DFT results

formula	case	theory	remark	electron barrier (interface that the polarization points away from) [eV]	electron barrier (interface that the polarization points toward) [eV]	hole barrier (interface that the polarization points away from) [eV]	hole barrier (interface that the polarization points toward) [eV]
short-circuited Pt(111)/Hf0.5Zr0.5O2(111)/Pt(111) capacitor with the film in the ferroelectric Pca2_1 phase	6 cation planes thick, ordered alloy, fcc Pt strained to fit the film, abrupt single-domain model, polarization counted from cubic fluorite, with W in place of all the outermost cations and 1 O added for each outermost cation at its top interface, polarized toward the top interface	PBEsol on r²SCAN+rVV10 geometries	the same calculation in HSE06 missed its lab check; an electrode reconstructed; the film became distorted at an interface	2.04	1.63	2.06	2.46